Computed values

1. α′-Ag3In [Pm-3m]: DFT (LDA) mean density of states in a window of roughly ±0.2 eV centred on EF 0.281 states/eV per atom, average vF 12.77 10⁵ m/s
2. Au₄Al [#166]: DFT-PBEsol (remark: doubtful) mean density of states in a window of roughly ±0.2 eV centred on EF 0.316 states/eV per atom
3. GaP, (110)-oriented film, ca. 10 Å thick, outermost phosphorus exchanged for antimony: PBE+D3(BJ) (remark: doubtful) mean density of states in a window of roughly ±0.2 eV centred on EF 0.070 states/eV per atom
4. Li₂RhGa [#216], (110) surface plane, 4.2 Å thick film: DFT-PBEsol mean density of states in a window of roughly ±0.2 eV centred on EF 0.447 states/eV per atom